Calculated properties

PBE+U gives Mn3V2O8 (Cmce) a formation energy of -2.28 eV per atom.

RPBE gives ZnLiAgS2 (I-4m2, tetragonal) (remark: doubtful: it includes the strain energy of another functional's geometry) a formation energy of -0.43 eV per atom.

DFT-PBE predicts that TaSiC2 (Pm) has a formation energy of 0.06 eV per atom.

DFT-PBE predicts that Ni2AsSb (P-6m2) has a formation energy of -0.25 eV per atom.

DFT (LDA) predicts that NbTiO4 (P-4m2, tetragonal) has a formation energy of -3.11 eV per atom.

PET-MAD-S 1.6 (machine-learned potential) gives a two-dimensional structure of In2SeS a formation energy of -0.68 eV per atom.

AM05 predicts that PbSi5Ge6 (Cm) (remark: doubtful: it includes the strain energy of another functional's geometry) has a formation energy of 0.10 eV per atom.

PET-OMat-S (machine-learned potential) gives FeSbTe4 (P2/m) (remark: doubtful: it includes the strain energy of another functional's geometry) a formation energy of -0.05 eV per atom.

rev-vdW-DF2 predicts that MoSeTe (P6_3mc, hexagonal) has a formation energy of -0.40 eV per atom.

DFT-PBE predicts that YAlO3 (R-3c) (remark: doubtful: it includes the strain energy of another functional's geometry) has a formation energy of -3.27 eV per atom. Measurements on YAlO3 (perovskite, Pnma) find a formation enthalpy of -1813.4 kJ/mol (298 K).

DFT (LDA) gives GaTlSeTe (P4/mbm, tetragonal) a formation energy of -0.43 eV per atom.

SevenNet-l3i5 (machine-learned potential) predicts that NbSc2CaO6 (R32, rhombohedral) has a formation energy of -2.92 eV per atom.

WC predicts that rutile NbO2 (P4_2/mnm, tetragonal) (remark: doubtful: it includes the strain energy of another functional's geometry) has a formation energy of -2.59 eV per atom. Experiment gives NbO2 (P42/mnm) a formation enthalpy of -797 kJ/mol (rutile type).

SevenNet-l3i5+D3(BJ) (machine-learned potential) gives ZnCdSe2 (P-4m2, tetragonal) a formation energy of -0.60 eV per atom.

MACE-MPA-0 (machine-learned potential) gives HgCaSb (P-62m, hexagonal) a formation energy of -0.57 eV per atom.

DFT-PBE gives Al3YN4 (Pm, monoclinic) a formation energy of -1.29 eV per atom.